Crystal; Space group; System; Theory; Result
BaLa2O2; I4/mmm, no. 139; +2% (110) biaxial strain; DFT (PBEsol); "DOS within ~0.2 eV of EF 1.065 states/eV per atom; E(ε) − E(0) 4.178 meV per atom; average of the two in-plane principal stresses (tension taken as positive) 1.118 GPa"
Mo3Te2S2; C2/m, no. 12; -; DFT (PBEsol); DOS within ~0.2 eV of EF 0.688 states/eV per atom
IrPt2CoAl4; Cmmm; -; r2SCAN meta-GGA; DOS within ~0.2 eV of EF 0.266 states/eV per atom
Sc3IrCu2Al3; P-62m, no. 189; -; WC; DOS within ~0.2 eV of EF 0.924 states/eV per atom